Simulation summary

Crystal  Case  Method  Remark  Result
clean Ru(0001)  (diisopropylamino)silane adsorbed on a full inhibitor layer of butanethiol (bound by BuSH → C4H9S* + ½ H2; 5.7 per nm²), less one molecule per cell,, 1.57 nm² of surface per supercell  optB88-vdW//r2SCAN+rVV10  not checked against measurements  ΔE_ads for the molecularly adsorbed state (negative = stable) -0.76 eV
H-covered Si(001)-2×1  neutral Bi atom on Si's site, 2.36 nm² cell  r2SCAN+rVV10  this method missed its lab check; the dopant has lost some of that site's bonds  segregation energy from the ninth atomic layer to the top atomic layer (negative if favourable) -0.28 eV
amorphous SiBCN with 8% H (modelled as Si28B24N54C8H10)  reaction B-C + NH3 → B-NH2 + H-C of one molecule with one B-C bond, at one 1.57 Å bond picked as typical, with the attacked B bonded to 2 N and 1 C, and the leaving C to 2 B and 2 Si at angles of 108°, 113° and 114° to the bond, in the product  r2SCAN+rVV10  the glass is a bond-switching model  internuclear distance r between the attacked boron and the leaving carbon 2.73 Å; interatomic distance from the attacked B center to the N of the reacting molecule 1.38 Å; distance d(N–H) between the molecule's N and the H being transferred 2.42 Å; distance between the leaving C and the transferred H 1.07 Å
the second transition state in the aqueous cleavage of the Si-O bond of Si(OCH2CH3)3-OCH2CH3 by acid hydrolysis with H3O⁺  3 further explicit waters, etchant at 1 mol/L, associative path; at this point: Si-O breaks and H transfer  B3LYP-D4/C-PCM  -  interatomic distance r(Si-O) for the bond to the departing group 2.257 Å; modulus of the imaginary frequency ωi 138 cm-1
a-InGaZnO4 (low density, 4.75 g/cc)  O atom (bonded to 1 Ga and 2 Zn; 3.79 Å from the defect) at interstitial H (charge +1; as a hydroxyl; nearest metals Ga at 2.4 Å, Zn at 2.5 Å, Zn at 2.7 Å, Zn at 2.7 Å and Zn at 3.2 Å)  HSE06 on r2SCAN geometries  such values missed their lab check; a learned potential made the glass  nuclear quadrupole coupling constant C_Q of ¹⁷O 5.75 MHz
CH2 adsorbate on non-crystalline Al2O3 with an areal density of 7.2 OH groups per nm²  coverage 0.90 per nm², reacted: CH3 (with H from the surface, on O)  RPBE-D3//r2SCAN+rVV10  not checked against measurements; one small patch, and a learned potential made the glass; the surface is metastable, as it has a lower form; other products may be lower  E_ads for reactive adsorption from the gas phase (negative if exothermic) -3.93 eV
aqueous cleavage of the In-O bond of In(OH)2(H2O)-OZn(OH)(H2O)2 (a cluster model of an oxide of In, Ga, Zn or Sn, such as IGZO or ITO) by H3PO4  1 M etchant, 3 more waters treated explicitly, bond from the metal to the incoming group forms first  ωB97M-V/SMD//B3LYP-D4  this method missed its lab check; the metal has fewer neighbors than in many solids, so may react far more easily than its film; the metal may hold too few waters; ωB97M-V's barriers on metals are below measured ones; forms with a further bridge, which can be much lower, were left out  gas-phase electronic component of the free-energy barrier at 25 °C 153.3 kJ mol⁻¹; solvation part of ΔG_act (continuum model, T = 25 °C) -118.8 kJ mol⁻¹; contribution of the zero-point energy change to the free energy of activation at 25 °C -8.6 kJ mol⁻¹; thermal enthalpy contribution to the Gibbs free energy of activation at 25 °C -0.2 kJ mol⁻¹; -TΔS term in the Gibbs free energy barrier at 25 °C 0.0 kJ mol⁻¹
a-In–Ga–Zn–O with cation ratio In:Ga:Zn = 2:1:1  O atom (bonded to 1 In and 2 Ga; 3.37 Å from the defect) at an O vacancy (charge 0; the missing O was bonded to 1 In and 2 Ga; nearest metals Ga at 1.6 Å, Ga at 1.6 Å, In at 2.1 Å, Zn at 3.2 Å and In at 3.2 Å)  r2SCAN meta-GGA  not checked against measurements; a learned potential made the glass; with the core hole its sign may differ  O 1s binding energy shift without final-state effects, relative to the O average in the defect-free film -0.22 eV; initial-state O 1s core-level binding energy shift relative to the same atom in the defect-free structure -0.11 eV